Simulation summary

Task: estimate the PBEsol result for the (100) surface of Au2Ag (Cmcm) (6.1 Å film) (remark: doubtful).
Answer: density of states within about 0.2 eV of the Fermi energy 0.352 states/eV per atom

Task: estimate the PBEsol result for a thin (110)-oriented layer of AlCuMnPt (approximately 11 Å thick).
Answer: density of states within about 0.2 eV of the Fermi energy 0.456 states/eV per atom, spin polarisation in the vicinity of the Fermi level -11.12 % and highest spin magnetic moment among all atomic sites 3.900 μ_B

Task: estimate the r2SCAN result for the (100) surface of SrCo2GeP (I4mm) (5.7 Å film).
Answer: density of states within about 0.2 eV of the Fermi energy 0.693 states/eV per atom

Task: estimate the r2SCAN result for the tetragonal IrNb5Rh4 (110) surface (P4/mmm, no. 123) (4.0 Å thick film) (remark: doubtful).
Answer: density of states within about 0.2 eV of the Fermi energy 1.065 states/eV per atom

Q: What does PBEsol give for the (11-20) surface of RhCoNiAl3 (P3m1) (6.1 Å film)?
A: The density of states within about 0.2 eV of the Fermi energy is 0.550 states/eV per atom and the highest spin magnetic moment among all atomic sites is 0.000 μ_B.

Task: estimate the EV93 result for the (11-20) surface of TiVMo2N4 (P3m1) (7.0 Å film).
Answer: density of states within about 0.2 eV of the Fermi energy 0.511 states/eV per atom

Q: What does r2SCAN give for the orthorhombic Cu2La2O5 (010) surface (Pbam, no. 55) (5.2 Å thick film)?
A: The density of states within about 0.2 eV of the Fermi energy is 0.301 states/eV per atom.

Q: What does optB88-vdW give for orthorhombic AgGe2Ir (Pmn21, no. 31)?
A: The density of states within about 0.2 eV of the Fermi energy is 0.334 states/eV per atom.

Q: What does PBEsol give for the rhombohedral AlCCr2 (11-20) surface (R-3m, no. 166) (8.4 Å thick film)?
A: The density of states within about 0.2 eV of the Fermi energy is 0.832 states/eV per atom, the spin polarisation in the vicinity of the Fermi level is 18.83 % and the highest spin magnetic moment among all atomic sites is 2.038 μ_B.

Task: estimate the WC result for bct Sn (I4/mmm, no. 139).
Answer: density of states within about 0.2 eV of the Fermi energy 0.520 states/eV per atom and average v_F 15.51 10⁵ m/s

Task: estimate the PBEsol result for hexagonal Ag3In (P63/mmc, no. 194).
Answer: density of states within about 0.2 eV of the Fermi energy 0.297 states/eV per atom

Q: What does HSE06 give for a thin (11-20)-oriented layer of CoFe3Ni (thickness ~7 Å, Ru replacing the outermost Fe atoms)?
A: The density of states within about 0.2 eV of the Fermi energy is 0.358 states/eV per atom, the spin polarisation in the vicinity of the Fermi level is -22.39 % and the highest spin magnetic moment among all atomic sites is 3.223 μ_B.